DFT results

crystal & case & method & remark & log10[r_uptake(bare Si)/r_uptake(dried SiO2)] at 400 °C (lower bound) & log10[r_uptake(bare Si)/r_uptake(dried SiO2)] at 500 °C (lower bound) & log10[r_uptake(bare Si)/r_uptake(dried SiO2)] at 600 °C (lower bound) & upper limit of log10 uptake-rate selectivity for bare Si over dried SiO2 at 400 °C & upper limit of log10 uptake-rate selectivity for bare Si over dried SiO2 at 500 °C & upper limit of log10 uptake-rate selectivity for bare Si over dried SiO2 at 600 °C \\
\hline
bare Si(100), with buckled dimers (p(2×2)) versus dried amorphous SiO2, with strained, exposed Si and 1.4 free OH per nm² & initial uptake of BCl3 with no inhibitor, P_prec = 10 Pa & transition-state theory on rev-vdW-DF2//r²SCAN+rVV10 (no better than guessing on published processes) & this method missed its lab check on sticking probabilities; first steps on ideal surfaces, not a film's selectivity; one patch of a glass that a learned potential made; the limits are for a further step that takes 1 s or no time; the slab has a lower form; this approach missed its lab check on selectivity; uptake on bare Si may be too high & 1.6 & -0.2 & -1.6 & 4.2 & 6.5 & 7.6 \\